First-principles data

crystal	case	theory	change in activation energy on including ZPE, with the adsorbed state as the initial state [eV]	zero-point vibrational energy (ZPVE) correction to the TS energy, relative to the separated reactants [eV]	change in the pre-reaction adsorption energy on including ZPE [eV]
clean Si(001)-(2×1) under −1.5% biaxial strain	reaction Si2H6(g) → SiH3* + SiH3* (dissociative adsorption; the two halves go to facing atoms of two dimer rows) at whichever two nearby dimer atoms give the lowest path (bare Si and bare Si), surface supercell of 2.29 nm²	r2SCAN+rVV10	0.01	0.03	0.02